r2SCAN gives Hf3RuGa3 (Cmcm) a density of states at the Fermi level of 0.48 per eV per atom.
r2SCAN gives Sc5Zn2Sn (#140) a density of states at the Fermi level of 0.46 per eV per atom.
r2SCAN gives Mn3Pd4Cu (#69) a density of states at the Fermi level of 0.23 per eV per atom.
r2SCAN gives Ta3W (#223) a density of states at the Fermi level of 1.22 per eV per atom.
r2SCAN gives Y7Ga3N2 (#65) a density of states at the Fermi level of 0.35 per eV per atom.
r2SCAN predicts that NbMnRuRh (#216) has a density of states at the Fermi level of 0.20 per eV per atom.
r2SCAN predicts that Sc6Ni16Al7 (#225) has a density of states at the Fermi level of 0.75 per eV per atom.
r2SCAN gives Ti4MnRu3 (#123) a density of states at the Fermi level of 0.33 per eV per atom.
r2SCAN predicts that Sc2AsS (#166) has a density of states at the Fermi level of 0.37 per eV per atom.
r2SCAN+U gives CdFeTeO6 (#102) a density of states at the Fermi level of 0.27 per eV per atom.
r2SCAN gives TaPd5Cu2 (#139) a density of states at the Fermi level of 0.31 per eV per atom.
r2SCAN gives MgPdRh2O6 (#65) a density of states at the Fermi level of 0.40 per eV per atom.
r2SCAN predicts that ScMoGa (#74) has a density of states at the Fermi level of 0.65 per eV per atom.
r2SCAN predicts that LaCoNiP2 (I-4m2) has a density of states at the Fermi level of 0.42 per eV per atom.
r2SCAN predicts that Ta4NiAl (P4/mcc) has a density of states at the Fermi level of 0.70 per eV per atom.
r2SCAN+rVV10 predicts that CaTeSe2 (P4/mmm) has a density of states at the Fermi level of 0.27 per eV per atom.
r2SCAN gives PtRh5Se8 (#216) a density of states at the Fermi level of 0.64 per eV per atom.
r2SCAN predicts that CaCuSn2 (#63) has a density of states at the Fermi level of 0.27 per eV per atom.
r2SCAN predicts that Pd3Pt4Zn2 (C2/m) has a density of states at the Fermi level of 0.79 per eV per atom.
r2SCAN+rVV10 gives KLiLaTe4 (P4/nmm) a density of states at the Fermi level of 0.29 per eV per atom.
r2SCAN gives Y4Co2InGe4 (#12) a density of states at the Fermi level of 0.31 per eV per atom.
r2SCAN gives Ni7Pt3 (#25) a density of states at the Fermi level of 1.07 per eV per atom.
r2SCAN gives Hf4ZrC5 (#87) a density of states at the Fermi level of 0.12 per eV per atom.
r2SCAN gives Pd14AgTe (#38) a density of states at the Fermi level of 1.15 per eV per atom.